Simulation summary

monoclinic HfTaNbWSi2 (Cm)
functional: AM05
near-Fermi-level density of states (DOS, window half-width ≈ 0.4 eV): 0.637 states/eV per atom

gamma-pentaniobium trisilicide, cadmium dopant on a niobium site (Cd_Nb) (8-fold site), 1 out of 20
functional: rev-vdW-DF2
near-Fermi-level density of states (DOS, window half-width ≈ 0.4 eV): 0.683 states/eV per atom

tetragonal TiAu4 (I4/m), aluminum dopant on a gold site (Al_Au), 4.17% Al-doped
functional: HSE06
remark: doubtful: the average over energy may be far from the value at the Fermi level itself, and can even change the other way
near-Fermi-level density of states (DOS, window half-width ≈ 0.4 eV): 0.484 states/eV per atom

tetragonal LaAl4 (I4/mmm), neutral aluminum monovacancy (V_Al) (4-fold site), 25-atom supercell
functional: LDA
near-Fermi-level density of states (DOS, window half-width ≈ 0.4 eV): 0.481 states/eV per atom

CaLa2Ru (C2/m), neutral Ru-on-La antisite (3-fold site), 24-atom cell
functional: PBEsol
near-Fermi-level density of states (DOS, window half-width ≈ 0.4 eV): 0.882 states/eV per atom

trigonal IrAl6Si2 (P31m), silver dopant on an iridium site (Ag_Ir), 1 out of 6
functional: v2-sregTM
remark: doubtful
near-Fermi-level density of states (DOS, window half-width ≈ 0.4 eV): 0.271 states/eV per atom

tetragonal Co2CuSi2 (P4/mbm), arsenic dopant on a silicon site (As_Si), 1 out of 12
functional: PBEsol
near-Fermi-level density of states (DOS, window half-width ≈ 0.4 eV): 0.348 states/eV per atom

tetragonal ScZn2Ga (P4/mmm)
functional: r²SCAN+SOC
near-Fermi-level density of states (DOS, window half-width ≈ 0.4 eV): 0.504 states/eV per atom

D019 Ti3In, gallium dopant on an indium site (Ga_In), 1 out of 6
functional: optPBE-vdW
near-Fermi-level density of states (DOS, window half-width ≈ 0.4 eV): 1.292 states/eV per atom

tetragonal Zr4Ni4LiAg (P4/m)
functional: PBEsol
near-Fermi-level density of states (DOS, window half-width ≈ 0.4 eV): 0.753 states/eV per atom
enthalpy of mixing ΔH_mix from the P4/mbm end members Zr2Ni2Ag and Zr2Ni2Li: -3.766 meV atom⁻¹

GeSi5C5Sn (Pm), P substituting for Sn, 1 in 4
functional: SG4
near-Fermi-level density of states (DOS, window half-width ≈ 0.4 eV): 0.107 states/eV per atom

orthorhombic LaCoIr (Imma), platinum dopant on a cobalt site (Pt_Co), 25% Pt-doped
functional: OFR2
near-Fermi-level density of states (DOS, window half-width ≈ 0.4 eV): 0.932 states/eV per atom